DFT results

| Crystal | Space group | Case | Method | Remark | Magnetization M [μB per atom] |
|---|---|---|---|---|---|
| intermetallic Nb5CrGa2 | P-4m2, #115 | - | PBEsol | - | 0.2 |
| cobalt | - | film with its surfaces parallel to the (110) planes, thickness of about 9 Å, with substitution of the outermost Co by Ir | PBE | - | 1.2 |
| intermetallic RuPtAuCu(110) slab | Pmm2, #25 | 4.5-Å-thick slab | PBE | doubtful | 0.1 |
| bcc iron(001) slab | Im-3m, #229 | 8.5-Å-thick slab | PBEsol | - | 2.5 |